Formula, System, Method, Remark, Forward barrier height [eV], Reverse barrier [eV], ΔE = E_final − E_initial [eV]
"Al dangling bond bonded to three N, close to the interface of Si3N4 on polar Al0.25Ga0.75N faces", "0.7 Å into the Al0.25Ga0.75N from interface 1, the metal face, (0001), of Al0.25Ga0.75N against Si3N4, total charge 0, reaction: Al-H → bare Al + H on a nearby anion", DFT-r2SCAN, one path at one site in one model; not checked against measurements, 2.25, 0.06, 2.19